DFT (PBEsol) predicts that the (110) face of AgGa2Pd8 (C2/m) (film thickness 11.4 Å) has a density of electronic states g(E) within roughly 0.2 eV on either side of the Fermi level of 0.538 states/eV per atom.
DFT (PBEsol) gives CaGa2Ru (R-3m) a density of electronic states g(E) within roughly 0.2 eV on either side of the Fermi level of 0.443 states/eV per atom, an average Fermi velocity of 5.529 10⁵ m/s, an arithmetic mean of the Voigt and Reuss shear moduli of 33.16 GPa, an E_Hill of 86.88 GPa, an elastic stiffness constant C11 of 178.5 GPa and an elastic stiffness constant C12 of 75.55 GPa.
r2SCAN meta-GGA predicts that the (001) face of HfN3Y2 (I4/mmm) (film thickness 14.1 Å) has a density of electronic states g(E) within roughly 0.2 eV on either side of the Fermi level of 0.269 states/eV per atom.
vdW-DF2 gives a (10-10)-oriented slab of CoFe3Ta2 (thickness ≈ 12 Å, indices referred to the ordered cell, Mo substituted for the outermost Fe) a density of electronic states g(E) within roughly 0.2 eV on either side of the Fermi level of 1.295 states/eV per atom, a spin polarization near E_F of -4.03 % and a largest on-site spin moment of 1.381 μB.